DFT results

Compound	Space group	Method	Lightness in the CIE L*a*b* color space	a* coordinate in CIELAB color space	b* coordinate in CIELAB colour space	C* value in CIELAB color space
AuSn₄As₂	P-1	r2SCAN+rVV10	85	0.00	2	2
Ba₂Bi	I4/mmm	r2SCAN+rVV10	69	-2	1	3
Co₄Zn₅	I4/mmm	r²SCAN	76	-1	0.00	1
AgNbS2	P63/mmc	r²SCAN	66	8	6	10
Pr₂Pd₂Cd	P4/mbm	r²SCAN	77	-4	5	6
AmPd2	Fd-3m	r²SCAN	80	-2	2	3
TaP2Se6	R3	r2SCAN+rVV10	67	0.00	9	9
ScPtAs	F-43m	r²SCAN	73	-1	-1	1
MnCo₃	Pmmn	r²SCAN	82	-1	2	2
TaPd3Pt4	I4/mmm	r²SCAN	83	0.00	4	4
YNbNi	Pmmn	r²SCAN	81	-1	5	6
Y3AgIn3Ge2	P-62m	r²SCAN	78	-1	-3	3